First-principles data

* AlO3Sc, thin (010)-oriented layer, thickness ≈ 8 Å, indices referred to the ordered cell: SOGGA EA 1.8 eV
* Ga2Al4N3P3 in P3m1: r2SCAN unit-cell parameter a 3.500 Å, c 17.13 Å